Computed values

* ZrMoN2 (R-3, rhombohedral), neutral molybdenum on the zirconium site (site 2 of 2), 48-atom cell: HSE06 density of states within about 0.4 eV of the Fermi level 0.231 states/eV per atom
* Ti3VO6 (Pm, monoclinic), manganese substituting for titanium (site 2 of 3), 1 in 9: r²SCAN (remark: doubtful) density of states within about 0.4 eV of the Fermi level 0.336 states/eV per atom, spin polarisation near the Fermi level -24.84 %, net spin moment of the cell 6.06 μB, largest spin moment on one atom 4.136 μB
* Ca3Ga2Ge2 (Immm, orthorhombic), neutral gallium self-interstitial, 35-atom cell: PBEsol density of states within about 0.4 eV of the Fermi level 0.322 states/eV per atom
* PdAl (P213), V substituting for Pd, 12.5% V: MS0 density of states within about 0.4 eV of the Fermi level 0.298 states/eV per atom, spin polarisation near the Fermi level 11.18 %, net spin moment of the cell 3.328 μB, largest spin moment on one atom 2.405 μB
* Ti3Te2Se2 (Pm, monoclinic): r²SCAN density of states within about 0.4 eV of the Fermi level 0.635 states/eV per atom
* AgCu8Sn3 (C2, monoclinic): OFR2 (remark: doubtful) density of states within about 0.4 eV of the Fermi level 0.262 states/eV per atom
* AuCu2GeTe4 (I-42m, tetragonal), neutral copper vacancy, 32-atom cell: HISS density of states within about 0.4 eV of the Fermi level 0.438 states/eV per atom
* AlB2-type CrB2, gallium substituting for chromium, 1 in 8: HSE06 density of states within about 0.4 eV of the Fermi level 0.162 states/eV per atom, spin polarisation near the Fermi level 11.31 %, net spin moment of the cell 16.25 μB, largest spin moment on one atom 2.479 μB
* Zr3Pd4P4 (Immm, orthorhombic), neutral phosphorus self-interstitial, 33-atom cell: HISS (remark: doubtful: the cell, or its vacuum, may be too small for this result) density of states within about 0.4 eV of the Fermi level 0.265 states/eV per atom
* Y3Zn9Al2 (C2/m, monoclinic), cadmium substituting for aluminum, 1 in 4: PBEsol density of states within about 0.4 eV of the Fermi level 0.451 states/eV per atom
* Sc2MnGe2 (P4/mbm), Mo substituting for Mn, 1 in 6: PBEsol (remark: not the ground state) density of states within about 0.4 eV of the Fermi level 0.752 states/eV per atom, spin polarisation near the Fermi level -18.72 %, net spin moment of the cell 11.53 μB, largest spin moment on one atom 2.746 μB
* TaMoSe3Te (Pmm2, orthorhombic): OFR2 (remark: doubtful: the cell's symmetry or starting geometry may have kept it from a lower structure) density of states within about 0.4 eV of the Fermi level 0.606 states/eV per atom